{"formula": "hexagonal Pd7B3", "sg": "P63mc, No. 186", "xc": "r2SCAN+rVV10", "net moment [μB per atom]": 0.00}
{"formula": "La3MgCu3", "sg": "Cmcm", "case": "(130) surface", "xc": "DFT-r2SCAN", "adsorption energy of whole CH4 in r2SCAN [eV]": -0.19}